DFT results

When LaRh3 in P63/mmc (r2SCAN structure) is calculated with HSE06 + Boltzmann transport with a constant mean free path (remark: the same calculation in r2SCAN missed its lab check), the ordinary low-field Hall coefficient R_H for B ∥ a at 295 K (negative for electrons) is -1.85 ×10⁻¹⁰ m³/C, the ordinary Hall resistivity per unit field ρ_H/B at 295 K for weak B along c (negative for electron-like conduction) is 2.92 ×10⁻¹⁰ m³/C and the direction-averaged ordinary low-field Hall coefficient R_H at 295 K (negative for electrons) is -0.262 ×10⁻¹⁰ m³/C.
We ran r2SCAN + Boltzmann transport with a constant mean free path on Al9Co2Sr in P6/mmm (r2SCAN-optimized geometry) (remark: this method missed its lab check) and found that its ordinary low-field Hall coefficient R_H for B ∥ a at 295 K (negative for electrons) is 12.8 ×10⁻¹⁰ m³/C, its ordinary Hall resistivity per unit field ρ_H/B at 295 K for weak B along c (negative for electron-like conduction) is 6.59 ×10⁻¹⁰ m³/C and its direction-averaged ordinary low-field Hall coefficient R_H at 295 K (negative for electrons) is 10.7 ×10⁻¹⁰ m³/C.
When Ni4Ti3 in R-3 (r2SCAN-optimized geometry) is calculated with r2SCAN + Boltzmann transport with a constant relaxation time (remark: this method missed its lab check on Hall coefficients for a constant mean free path), the ordinary low-field Hall coefficient R_H for B ∥ a at 295 K (negative for electrons) is 2.08 ×10⁻¹⁰ m³/C, the ordinary Hall resistivity per unit field ρ_H/B at 295 K for weak B along c (negative for electron-like conduction) is 1.25 ×10⁻¹⁰ m³/C and the direction-averaged ordinary low-field Hall coefficient R_H at 295 K (negative for electrons) is 1.80 ×10⁻¹⁰ m³/C.
We ran PBEsol + Boltzmann transport with a constant mean free path on B4NiSc in Pbam (geometry optimized at the r²SCAN level, axis convention c < a < b) (remark: the same calculation in r2SCAN missed its lab check; the mean Hall coefficient's sign depends on the scattering that is assumed; so anisotropic that a polycrystal's value can lie far from the mean) and found that its ordinary low-field Hall coefficient R_H for B ∥ a at 295 K (negative for electrons) is -1.92 ×10⁻¹⁰ m³/C, its low-field Hall coefficient R_0 for H ∥ b at T = 295 K is -3.73 ×10⁻¹⁰ m³/C, its ordinary Hall resistivity per unit field ρ_H/B at 295 K for weak B along c (negative for electron-like conduction) is 5.04 ×10⁻¹⁰ m³/C and its direction-averaged ordinary low-field Hall coefficient R_H at 295 K (negative for electrons) is -0.203 ×10⁻¹⁰ m³/C.
We ran r2SCAN + Boltzmann transport with a constant mean free path on CGeTi2 MAX phase in P63/mmc (r2SCAN-optimized geometry) (remark: this method missed its lab check; a component's sign depends on the scattering that is assumed) and found that its ordinary low-field Hall coefficient R_H for B ∥ a at 295 K (negative for electrons) is -1.61 ×10⁻¹⁰ m³/C, its ordinary Hall resistivity per unit field ρ_H/B at 295 K for weak B along c (negative for electron-like conduction) is -2.02 ×10⁻¹⁰ m³/C and its direction-averaged ordinary low-field Hall coefficient R_H at 295 K (negative for electrons) is -1.75 ×10⁻¹⁰ m³/C.
We ran r2SCAN + spin-orbit coupling + Boltzmann transport with a constant mean free path on FeB-type PtY (r²SCAN geometry, b < c < a setting) (remark: the same calculation in r2SCAN missed its lab check; a component's sign depends on the scattering that is assumed) and found that its ordinary low-field Hall coefficient R_H for B ∥ a at 295 K (negative for electrons) is 1.85 ×10⁻¹⁰ m³/C, its low-field Hall coefficient R_0 for H ∥ b at T = 295 K is -2.74 ×10⁻¹⁰ m³/C, its ordinary Hall resistivity per unit field ρ_H/B at 295 K for weak B along c (negative for electron-like conduction) is 0.685 ×10⁻¹⁰ m³/C and its direction-averaged ordinary low-field Hall coefficient R_H at 295 K (negative for electrons) is -0.068 ×10⁻¹⁰ m³/C.
We ran r2SCAN + spin-orbit coupling + Boltzmann transport with a constant mean free path on BaIr2P2 in I4/mmm (r2SCAN-optimized geometry) (remark: the same calculation in r2SCAN missed its lab check; a component's sign depends on the scattering that is assumed) and found that its ordinary low-field Hall coefficient R_H for B ∥ a at 295 K (negative for electrons) is -0.080 ×10⁻¹⁰ m³/C, its ordinary Hall resistivity per unit field ρ_H/B at 295 K for weak B along c (negative for electron-like conduction) is 0.250 ×10⁻¹⁰ m³/C and its direction-averaged ordinary low-field Hall coefficient R_H at 295 K (negative for electrons) is 0.030 ×10⁻¹⁰ m³/C.
We ran HSE06 + Boltzmann transport with a constant relaxation time on Bi2Ge3Te6 in R3m (r2SCAN-optimized geometry) (remark: the same calculation in r2SCAN missed its lab check on Hall coefficients for a constant mean free path; without dispersion, so weakly bound layers or chains may lie too far apart; its Fermi surface is small, so slight doping could change this greatly; it has a gap, or nearly one, in some functional, so may be no metal; this method found a gap on its coarse mesh, which may be false; a component's sign depends on the scattering that is assumed) and found that its ordinary low-field Hall coefficient R_H for B ∥ a at 295 K (negative for electrons) is -923 ×10⁻¹⁰ m³/C, its ordinary Hall resistivity per unit field ρ_H/B at 295 K for weak B along c (negative for electron-like conduction) is -151 ×10⁻¹⁰ m³/C and its direction-averaged ordinary low-field Hall coefficient R_H at 295 K (negative for electrons) is -665 ×10⁻¹⁰ m³/C.
When B2CoMo2 in Immm (relaxed using the r2SCAN functional, a the shortest axis and c the longest) is calculated with PBEsol + Boltzmann transport with a constant relaxation time (remark: the same calculation in r2SCAN missed its lab check on Hall coefficients for a constant mean free path), the ordinary low-field Hall coefficient R_H for B ∥ a at 295 K (negative for electrons) is 0.329 ×10⁻¹⁰ m³/C, the low-field Hall coefficient R_0 for H ∥ b at T = 295 K is -1.42 ×10⁻¹⁰ m³/C, the ordinary Hall resistivity per unit field ρ_H/B at 295 K for weak B along c (negative for electron-like conduction) is 1.83 ×10⁻¹⁰ m³/C and the direction-averaged ordinary low-field Hall coefficient R_H at 295 K (negative for electrons) is 0.248 ×10⁻¹⁰ m³/C.
We ran LAK + Boltzmann transport with a constant relaxation time on NaAuGe in Imm2 (r2SCAN structure, axes a < b < c) (remark: the same calculation in r2SCAN missed its lab check on Hall coefficients for a constant mean free path; so anisotropic that a polycrystal's value can lie far from the mean) and found that its ordinary low-field Hall coefficient R_H for B ∥ a at 295 K (negative for electrons) is 3.78 ×10⁻¹⁰ m³/C, its low-field Hall coefficient R_0 for H ∥ b at T = 295 K is 2.27 ×10⁻¹⁰ m³/C, its ordinary Hall resistivity per unit field ρ_H/B at 295 K for weak B along c (negative for electron-like conduction) is 3.74 ×10⁻¹⁰ m³/C and its direction-averaged ordinary low-field Hall coefficient R_H at 295 K (negative for electrons) is 3.26 ×10⁻¹⁰ m³/C.
We ran r2SCAN + spin-orbit coupling + Boltzmann transport with a constant mean free path on Hf2Ni2Sn in P42/mnm (r2SCAN-optimized geometry) (remark: the same calculation in r2SCAN missed its lab check; the mean Hall coefficient's sign depends on the scattering that is assumed) and found that its ordinary low-field Hall coefficient R_H for B ∥ a at 295 K (negative for electrons) is -5.58 ×10⁻¹⁰ m³/C, its ordinary Hall resistivity per unit field ρ_H/B at 295 K for weak B along c (negative for electron-like conduction) is 11.5 ×10⁻¹⁰ m³/C and its direction-averaged ordinary low-field Hall coefficient R_H at 295 K (negative for electrons) is 0.113 ×10⁻¹⁰ m³/C.
We ran LAK + Boltzmann transport with a constant relaxation time on monoclinic CoSb2 in P21/c (r2SCAN structure, axes b < a < c) (remark: the same calculation in r2SCAN missed its lab check on Hall coefficients for a constant mean free path; its Fermi surface is small, so slight doping could change this greatly; a component's sign depends on the scattering that is assumed) and found that its direction-averaged ordinary low-field Hall coefficient R_H at 295 K (negative for electrons) is 181 ×10⁻¹⁰ m³/C.